With ωB97M-V//ωB97X-D3(BJ), we obtain for the gas-phase abstraction Rh(EtCp)(chd) + F → Rh(cyclo[C(CHCH3)CHCHCHCH])(chd) + HF (chd: 1,3-cyclohexadiene) (remark: this method missed its lab check on activation energies) an activation enthalpy ΔH‡ at 298 K for the doublet pathway from isolated reactants of -147.8 kJ mol⁻¹.
Calculations on a Zn atom (with a share of the trapped electrons; neighbours O at 1.99, 2.00 and 2.02 Å; nearest metal Zn at 2.48 Å; 1.78 Å from the defect) at an O vacancy (charge 0; the missing O was bonded to 4 Zn; nearest metals Zn at 1.6 Å, Zn at 1.7 Å, Zn at 1.8 Å, Zn at 2.4 Å and Zn at 3.4 Å) in amorphous ternary oxide containing indium and zinc in a mole ratio of 1 to 2 with r²SCAN (remark: a learned potential made the glass) yield a change in s-orbital occupation in the atomic sphere relative to the same atom in the defect-free structure of 0.05.